First-principles data

With r2SCAN, we obtain for Lu₂NS (P6₃/mmc, no. 194) an electrical resistivity at 300 K of 32.8 μΩ cm.